DFT results

[r2SCAN] (010) ordered AlP0.5As0.5 surface (space group Cm), 4.0 Å thick layer (remark: doubtful: it includes the strain energy of another functional's geometry): surface energy = 0.7 J/m²
[PET-MAD-S 1.6 (machine-learned potential)] Li2AgF5 (space group Cmcm): energy of formation = -2.1 eV per atom
[PBE] AlInO3 (space group C2/m): energy of formation = -2.3 eV per atom
[LDA] Mg2ZnO3 (space group P-3m1), (10-10) surface, 5.1 Å film: ionization potential = 6.1 eV
[LAK] YAl2N3 (space group Cmc21), (110) surface, 15.0 Å film: electron affinity = 1.6 eV
[PBE] Ga3Al4PAs6 (space group Cm): energy of formation = -0.4 eV per atom
[r2SCAN] Hf3Si3P8 (space group C2), neutral phosphorus-on-silicon antisite (PSi) (4-fold site), 28-atom supercell, elemental reference states: defect formation energy = 0.4 eV
[revPBE] (11-20) ordered CdSe0.5Te0.5 surface (space group P3m1), 6.8 Å thick layer: electron affinity = 3.8 eV
[HSE06] (010) ordered Mg0.5Cd0.25Zn0.25O surface (space group Cm), 6.7 Å thick layer: calculated band gap = 3.2 eV
[r2SCAN+D3(BJ)] NbOI2 (space group C2), two-dimensional crystal, 2L: electron affinity = 4.4 eV
[PBE] (100) CoNiGeSi surface (space group P2_1), 9.0 Å thick layer: density of states within about 0.2 eV of the Fermi level = 0.543 states/eV per atom
[optB88-vdW] HfTiN (space group Cmmm), neutral titanium-on-hafnium antisite (TiHf), 24-atom supercell, elemental reference states (remark: doubtful: it includes the strain energy of another functional's geometry): defect formation energy = 0.0 eV
[MS2] D023 HfAl3, niobium on the hafnium site (NbHf), dopant: Nb, 25%: density of states within about 0.4 eV of the Fermi level = 0.313 states/eV per atom
[PW91] HfGeSi4N8 (space group I-4) (remark: doubtful: it includes the strain energy of another functional's geometry): energy of formation = -0.9 eV per atom
[PBEsol+D3] B4 ZnO, nitrogen on the oxygen site (NO), dopant: N, 5.56%: calculated widest gap near the Fermi level = 0.753 eV, calculated gap between filled and empty levels = 0.000 eV [experimental value: undoped ZnO (P63mc): band gap = 3.37 eV (300 K)]
[HSE06] (010) ordered Sn0.5Ge0.5N surface (space group Ima2), 7.8 Å thick layer: calculated band gap = 2.0 eV